Calculated properties

We ran ωB97X-D3(BJ) on the transition state of the gas-phase ligand metathesis of HfI4 with TiCl4 yielding HfClI3 and TiCl3I (singlet PES, step 1/2) and found that its titanium–iodine distance for the bond that the reaction forms is 3.87 Å and its Ti-I Mayer bond order (bond formed by the reaction) is 0.05. When the reaction of TiBr3I with HI to form TiBr2I2 and HBr in the gas phase is calculated with ωB97X-D3(BJ), the Ti-I distance (new bond, first product) is 2.49 Å, the Mayer bond order between the newly bonded Ti and I atoms in the first product is 1.33, the Hirshfeld atomic charge of titanium in product 1 is 0.24 e, the H–Br internuclear separation for the new bond in the second-listed product is 1.42 Å and the Mayer bond index for the H-Br bond formed in the second product is 0.99.